r²SCAN+rVV10 gives the reaction Sn-O + H2O → Sn-OH + H-O of one molecule with one Sn-O bond in ZnSnO₃ (amorphous) (at one 2.15 Å bond picked for a low transition state, with the attacked Sn bonded to 6 O, and the leaving O to 2 Sn and 1 Zn at angles of 102° and 103° to the bond, at the transition state) (remark: a learned potential made the glass; other bonds change too; the attacked bond doesn't fully break) a partial charge of the attacked tin from Bader analysis of 2.52 e, a Bader charge on the leaving O atom of -1.30 e, a Bader charge on the O atom of the molecule of -1.30 e and a Bader charge of the transferred hydrogen of 0.64 e.